Calculated properties

Task: estimate the HSE06-D3(BJ)//r²SCAN+rVV10 result for the etch step CF3I(g) → CF3 (on 1 O) + I (on 2 Ga), with the surface's Ga-O formed, and Ga-O and Ga-O parted (CF3I breaking its C-I bond) on unpassivated β-Ga2O3 (010) surface (simulation box with 1.37 nm² in-plane area) (remark: the surface is metastable, as it has a lower form).
Answer: theoretical energy gap Eg of the thin slab with its surface states prior to the reaction 3.06 eV, HOMO level of the slab before the etch step (E_vac = 0) -7.21 eV, LUMO level of the slab before the etch step (E_vac = 0) -4.16 eV and theoretical electronic gap of the thin slab model with surface-bound products, counting surface states 3.08 eV

Task: estimate the r2SCAN result for an O atom (bonded to 1 Ga and 2 Zn at 1.83 to 1.93 Å) in amorphous gallium zinc oxide with an atomic Ga:Zn ratio of 1:1 (quenched sample no. 7, free of defects) (remark: such values missed their lab check; a learned potential made the glass).
Answer: ¹⁷O quadrupole coupling C_Q (eQV_zz/h) 5.99 MHz and asymmetry ηQ of the quadrupole coupling tensor 0.52

Q: What does r²SCAN on r²SCAN+rVV10 geometries give for intact adsorbed Sn(NMe2)4 on clean Ge(100)-p(2×2) surface with asymmetric dimers (at a coverage of 0.78/nm²) (remark: at best metastable, as a reacted form is lower)?
A: The change in the vacuum energy level from the adsorbate-free to the adsorbate-covered surface is -1.34 eV.

Task: estimate the r²SCAN+rVV10//rev-vdW-DF2 result for the reaction Al(CH3)2ClI* → Al(CH3)2I* + Cl* on Al/Cu-terminated η2-CuAl(001) (axes b < c < a) (remark: this method puts whole depositions too far uphill).
Answer: reaction energy for separately adsorbed reactants and products -0.28 eV

Q: What does r2SCAN give for an In atom (bonded to 6 O; 3.75 Å from the defect) at an O vacancy (charge 0; the missing O was bonded to 3 In and 2 Zn; nearest metals In at 1.5 Å, In at 2.3 Å, In at 2.4 Å, Zn at 2.4 Å and Zn at 2.5 Å) in amorphous In-Ga-Zn-O (In:Ga:Zn = 4:1:1) (remark: not checked against measurements; a learned potential made the glass; with the core hole its sign may differ)?
A: The initial-state In 1s core-level binding energy shift relative to the In average in the defect-free film is -0.23 eV and the initial-state In 1s core-level binding energy shift relative to the same atom in the defect-free structure is -0.06 eV.

Q: What does PBE0-D3(BJ)/SMD//B3LYP-D4 give for hydrolysis of the Si–N bond in the silicon nitride cluster model SiF3-NHSiH3 by water in aqueous solution (pure water, 2 explicit water molecules added, via the associative pathway) (remark: this method missed its lab check)?
A: The free energy of adduct intermediate IM3 with respect to the isolated reactants at 25 °C is 14.3 kJ mol⁻¹, the free energy of the H-transfer transition state TS4 relative to the isolated reactants at 25 °C is 16.4 kJ mol⁻¹, the G(INT4, adduct) − G(separated reactants) at 25 °C is -18.4 kJ mol⁻¹ and the ΔG of the product complex vs. separated reactants (25 °C) is -43.5 kJ mol⁻¹.

Task: estimate the LC-ωPBE-D3(BJ)/SMD//B3LYP-D4 result for the aqueous cleavage of the Ge-Ge bond of Ge(OH)2-Ge on an edge of a ten-atom cage cut from germanium and capped with H, as on a (100) face (a cluster model of germanium) by water (model with 3 extra explicit waters, reacting directly in pure water without forming an adduct) (remark: this method missed its lab check; the change with temperature is unreliable; rough, as its top isn't a saddle; ωB97M-V's barriers for Ge and SiGe are far above those from measured etch rates).
Answer: base-10 logarithm of the per-bond Eyring rate (s⁻¹) in neat water at 80 °C -11.3 and base-10 logarithm of the per-bond Eyring rate (s⁻¹) in neat water at 160 °C -8.4

Task: estimate the PBEsol ΔSCF on r²SCAN+rVV10 geometries result for a C atom (bonded to 3 H and N; one of 6 alike) of intact adsorbed As(NMe2)3 on clean Cu(111) surface (at a coverage of 1.14/nm²) (remark: not checked against measurements; the hole is probably overscreened in this small cell).
Answer: core-level C 1s binding-energy shift (relative to C bonded to 3 H and N in gaseous As(NMe2)3, after adding the adsorbate-free surface's work function) -0.35 eV

Task: estimate the r²SCAN ΔSCF on r²SCAN+rVV10 geometries result for a C atom (in C9H17N2Zr; bonded to H, 2 C and Zr; one of 5 alike) of reacted ZrCp(NMe2)3 (split into C9H17N2Zr (on Al and N) and C2H6N (on Al)) on bare AlN(10-10) (coverage 0.59 per nm²) (remark: its lab check passed, but had no case like this; other products may be lower).
Answer: BE(C 1s) relative to E_vac of the surface prior to adsorption (single-line experimental calibration) 290.16 eV

Q: What does HSE06 on r²SCAN geometries give for a Zn atom (neighbours O at 1.94, 1.97, 1.98 and 2.00 Å; nearest metal Ga at 3.00 Å; 2.6 Å from the defect) at interstitial H (charge +1; as a hydroxyl; nearest metals Ga at 2.5 Å, Ga at 2.5 Å, Zn at 2.6 Å, In at 2.7 Å and In at 2.7 Å) in amorphous In-Ga-Zn-O (In:Ga:Zn = 2:1:2) (remark: such values missed their lab check; a learned potential made the glass; includes a lasting rearrangement of the glass)?
A: The ⁶⁷Zn NQCC (C_Q) is 23.9 MHz and the asymmetry ηQ of the quadrupole coupling tensor is 0.22.

Q: What does harmonic transition-state theory on r²SCAN+rVV10//rev-vdW-DF2 give for the reaction SiCl4* → SiCl3* + Cl* on Ni/Si-terminated NiSi(111) precovered with 6.9 CO per nm² (1.16 nm² cell) (remark: the same calculation in rev-vdW-DF2 missed its lab check on clean surfaces' barriers; the surface itself rearranges; may be too fast, as any rise to the separated fragments isn't counted)?
A: The base-10 logarithm of the forward reaction rate constant in s⁻¹ at 200 °C is -7.4, the base-10 logarithm of the forward reaction rate constant in s⁻¹ at 300 °C is -4.0, the base-10 logarithm of the forward reaction rate constant in s⁻¹ at 400 °C is -1.7 and the common logarithm of the reaction probability per surface collision from the gas phase at 300 °C, layer blocking not included is -15.3.

Q: What does r²SCAN+rVV10 give for a surface Cl atom (bonded to Hf of the adsorbate; level with the adsorbate-free surface's top heavy atom) beside reacted Hf(NMe2)4 (turned into C8H24ClHfN4 (with Cl from the slab, on Si)) on Si0.5Ge0.5(100)-(2×1), with one Cl on each dimer atom (coverage 0.82 per nm²) (remark: one random arrangement of the alloy; other products may be lower)?
A: The Cl–Hf bond length to the adsorbate is 2.53 Å.

Q: What does r2SCAN give for a Si dangling orbital (•Si≡Ge2Si) in the near-interface region of HfO2/SiO2 on (001)-oriented Si0.75Ge0.25 strained to the Si lattice (0.6 Å into the Si0.75Ge0.25 from interface 4, the lower (001) face of Si0.75Ge0.25 against SiO2, total charge 0, reaction: Si• + HF → Si-F + H) (remark: one path at one site in one model; not checked against measurements)?
A: The reaction energy ΔEr with non-interacting reactants and non-interacting products is 0.48 eV.

Q: What does RPBE give for an interfacial O vacancy in the SiO2/Si(001) model 3 (0.9 Å into the Si from interface 1, total charge 0, reaction: Si-Si + H2O → Si-OH + H-Si) (remark: one path at one site in one model; the bonds that change differ from those named; the reactants have a lower arrangement; not checked against measurements)?
A: The barrier for the forward reaction is 0.47 eV and the energy of reaction (final minus initial state) is -0.78 eV.

Q: What does ωB97M-V/C-PCM//B3LYP-D4 give for the aqueous oxidation of the Si-P bond of SiH2(OH)-PH2 (a cluster model of phosphorus-doped silicon) by H2O2 with HF (3 further explicit waters, etchant at 1 mol/L, its parts already together, an alternative to the lowest path found, multistep oxidation) (remark: this method missed its lab check)?
A: The maximum Gibbs energy rise from the reactants or any minimum to a later transition state at 25 °C is 107.2 kJ mol⁻¹.

Q: What does rev-vdW-DF2 give for the reaction Cu(hfac)(cod)* → Cu(CF3C(O)CC(CF3)O)(cod)* + H* on Al-terminated θ-CuAl2(001) precovered with 13.7 H per nm² (1.83 nm² cell, cod: 1,5-cyclooctadiene, hfac: hexafluoroacetylacetonate) (remark: this method missed its lab check on clean surfaces' barriers; the surface itself rearranges; the layer rearranges into a higher form than its reference, and a lower one may exist; may include a further rebuilding of the surface)?
A: The TS energy vs. gas-phase reactant is -0.09 eV.

Task: estimate the binary-encounter-Bethe (BEB) theory on G0W0 levels//ωB97X-D3(BJ) result for gaseous GeCl2(NH2)2 (name: diaminodichlorogermane) (remark: not checked against measurements).
Answer: total ionisation cross section σ_ion for 100 eV electrons 14.7 Å², total ionisation cross section σ_ion for 200 eV electrons 11.5 Å², total ionisation cross section σ_ion for 500 eV electrons 6.63 Å² and total ionisation cross section σ_ion for 1000 eV electrons 3.99 Å²

Q: What does r²SCAN with HSE06 band edges give for interstitial As in cubic ordered Ga0.25Al0.75P (space group P-43m) (alloy with ordered site occupancies, growth conditions best suited to forming the defect, μ_As − μ_As(elemental) = 0 eV) (remark: a lower state may be missing; not checked against measurements)?
A: The ΔEf(q = +2) with the Fermi energy at the VBM is 2.48 eV, the ΔEf(q = +1) with the Fermi energy at the VBM is 2.58 eV, the ΔEf(q = 0) with the Fermi energy at the VBM is 4.16 eV, the ΔEf(q = -1) with the Fermi energy at the VBM is 5.65 eV and the ΔHf (EF = E_VBM + Eg/2) is 3.73 eV.

Task: estimate the DD-PBE0 result for interstitial F at the Σ3 (111)[1-10] symmetric tilt grain boundary in diamond-cubic Si (charge +1, GB area of 1.16 nm² per solute atom) (remark: not checked against measurements; no finite-size charge correction).
Answer: min E_seg vs. interstitial solute in bulk Si (E_seg < 0: segregation favored) -0.08 eV

Task: estimate the DD-RSH-CAM result for a Ru atom occupying a Zr lattice site in rhombohedral ordered PbZr0.5Ti0.5O3 (space group R3m) (remark: a charge may not be stable; a further charge may be stable).
Answer: highest stable charge state 4 e

Task: estimate the ωB97M-V/SMD//B3LYP-D4 result for aqueous Si-O scission with HF as the etching species (SiF3-OSiH3 cluster for SiO2) (no added explicit waters, c(etchant) = 1 mol dm⁻³, via an associative pathway) (remark: this method missed its lab check; no saddle was found, so a constrained structure stands in for it).
Answer: electronic energy of the silicon–oxygen bond cleavage transition state (TS2) referenced to the infinitely separated reactants -16.7 kJ mol⁻¹

Task: estimate the TASK on r²SCAN geometries result for cubic SrTiO3 (Pm-3m) with a 12.5% Ta fraction on the Ti sublattice (2.1×10²¹ cm⁻³) (periodic neutral impurities, r2SCAN lattice of the undoped host, spin-orbit coupling neglected) (remark: the same calculation in HSE06 missed its lab check; forms that distort the whole host were lower).
Answer: theoretical energy gap change due to doping, between the band edges of host character 0.292 eV

Task: estimate the PBEsol ΔSCF on r²SCAN geometries result for the Ca–vacancy complex (Ca_Zr–V_O) in m-zirconia (charge 0, on the O site with 3 Zr at 2.05 to 2.16 Å, atom: O with 2 Zr at 1.98 to 2.08 Å and 1 Ca at 2.20 Å, 2.2 Å from the defect) (remark: such values missed their lab check).
Answer: O 1s binding energy shift with respect to the corresponding site in the pristine bulk -0.53 eV and O 1s core-level binding energy shift relative to the average over O sites in the perfect crystal -0.75 eV

Task: estimate the result of a mean-field microkinetic model on r²SCAN+rVV10//rev-vdW-DF2 (worse than guessing on published processes) for thermal ALD of NiAl on Al-terminated NiAl(100) from Ni(dmap)2, then Al(CH3)2Cl, then H2 (doses: 10 Pa for 2 s then 100 Pa for 10 s then 100 Pa for 10 s, with 5 s purges, dmap: 1-dimethylamino-2-propoxide) (remark: this model missed its lab check; growth from the precursor alone may be false; the precursor already loosens a ligand as it lands; the model has no sink for the precursor's carbon, so any that stays limits growth; saturation is unsure, as dense layers rebuild the surface; unlimited, CVD-like growth from an endless supply of gas, off the film's composition, with solid Al2O3 favoured).
Answer: net Al atom uptake per ALD cycle at 400 °C 8700 atoms/nm² and net Ni atom uptake per ALD cycle at 400 °C 120000 atoms/nm²

Q: What does r2SCAN give for an In atom (bonded to 6 O at 2.07 to 2.36 Å) in amorphous In-Ga oxide (In:Ga = 1:5) (defect-free, quenched sample 3) (remark: such values missed their lab check, which had only other elements; a learned potential made the glass; the sign means little, as η is near 1)?
A: The QCC C_Q for In-115 is -176 MHz and the asymmetry ηQ of the quadrupole coupling tensor is 0.93.

Q: What does rev-vdW-DF2 give for the band of the symmetric Co-O stretch of O bonded to two Co and Mo (one mode per cell) at the reacting site after the step MoO2Cl2 → MoO2Cl* + Cl* on bare Co(0001) (0.8 nm² cell) (remark: the product may have lower forms)?
A: The ⟨d⟩ of the stretching bonds is 2.053 Å.

Task: estimate the HSE06 result for the Ge–H complex (Ge_Y–H_i) in cubic yttrium oxide (charge +1, spin 1/2, on the Y site with 6 O at a mean 2.28 Å, about C1 symmetry, nucleus: Y with 6 O at 2.22 to 2.33 Å, 3.71 Å from the atom with the most spin) (remark: this charge is never the stable one; the isotropic part lacks core polarization).
Answer: ⁸⁹Y HFC principal value (smallest in magnitude) -6.71 MHz, yttrium-89 principal hyperfine coupling of intermediate magnitude -6.75 MHz and largest-magnitude principal component of A(⁸⁹Y) -8.95 MHz

Q: What does r²SCAN on r²SCAN+rVV10 geometries give for an N atom (in C10H24N3W; bonded to C and W) of the adsorbed product of the step O-H* + W(NtBu)2(NMe2)2 → O-W(NtBu)2(NMe2)* + HNMe2 on (-111)-oriented monoclinic HfO2 after surface hydroxylation (2.3 × 10¹⁴ terminal and 2.3 × 10¹⁴ bridging OH groups/cm²) (at a coverage of 0.76/nm²) (remark: the product may have lower forms)?
A: The ground-state Bader charge of N is -1.17 e, the Q_Bader of N (final state, incl. core-hole charge) is -1.08 e and the Bader electron gain ΔN of the adsorbate in response to core ionization (overestimates the transferred charge) is 0.29.

Q: What does HSE06 give for an Au atom occupying a Cd lattice site in cadmium telluride (spin state with total moment 1 μB for defect charge 0 and 0 μB for defect charge -1) (remark: such values missed their lab check)?
A: The ΔE_rel at q = 0, initial geometry q = -1 is 0.12 eV, the S (q = 0, from the q = -1 geometry) is 14, the accepting-mode phonon energy ħΩ for charge state 0, along the 0/-1 configuration coordinate is 7 meV, the ΔE_rel at q = -1, initial geometry q = 0 is 0.15 eV, the S (q = -1, from the q = 0 geometry) is 16 and the accepting-mode phonon energy ħΩ for charge state -1, along the 0/-1 configuration coordinate is 8 meV.

Task: estimate the r2SCAN result for interstitial C in Nb2N (space group P-31m) (most stable site, C takes a site of N and pushes that atom out, C next to 6 Nb, host N displaced off the lattice sites).
Answer: QTAIM atomic charge q(C) -1.88 e and C Bader volume 10.8 Å³

Q: What does r²SCAN+rVV10 give for the band of the O-H stretch of hydrogen-bonded OH bonded to Si (the lower in wavenumber of 2 such; one mode per cell) at the reacting site after the step Hf-O-H* + InMe3 → Hf-O-InMe2* + CH4 (earlier: HfCl4 binds at O-H and loses Cl as HCl, then H2O replaces the grafted group's Cl with OH, releasing HCl (three times)) on α-cristobalite SiO2(101) surface with 4.9 single silanol groups per nm² (computational cell 1.6 nm² in area) (remark: such values missed their lab check in r2SCAN+rVV10; the product may have lower forms)?
A: The ω_harm is 2965 cm^-1 and the harmonic frequency with H replaced by D is 2175 cm^-1.

Task: estimate the transition-state theory on RPBE with r²SCAN+rVV10's prefactor result for a single Pt atom adsorbed at a close-packed step of Ag(100) (remark: the same calculation in r2SCAN+rVV10 missed its lab check on barriers; the adatom is metastable, as it's lower once it enters or rearranges the surface).
Answer: rate constant k(25 °C) per path for descent of the step by hopping 1.3e-08 s⁻¹, rate constant k(100 °C) per path for descent of the step by hopping 0.00015 s⁻¹, rate constant k(250 °C) per path for descent of the step by hopping 6.6 s⁻¹ and rate constant k(400 °C) per path for descent of the step by hopping 2500 s⁻¹